DFT (r2SCAN) gives Te on P's site next to a vacancy of P in zinc-blende GaP (space group F-43m) (charge 0) (remark: such values missed their lab check, which had only other elements; one k-point can split like atoms by about 0.3 eV) a P 2p binding-energy shift from the defect-free crystal in the initial-state approximation (average of 2 atoms 4.0 Å from the defect center) of 0.08 eV, a Ga 2p initial-state CLS (binding-energy scale, perfect-crystal reference) of one atom at a distance of 4.3 Å from the defect centre of 0.38 eV, a P 2p binding-energy shift from the defect-free crystal in the initial-state approximation (average of 3 atoms 5.0 Å from the defect center) of -0.13 eV, a P 2p initial-state CLS (binding-energy scale, perfect-crystal reference) of one atom at a distance of 5.4 Å from the defect centre of 0.10 eV and a Ga 2p initial-state CLS (binding-energy scale, perfect-crystal reference) of one atom at a distance of 5.6 Å from the defect centre of -0.20 eV.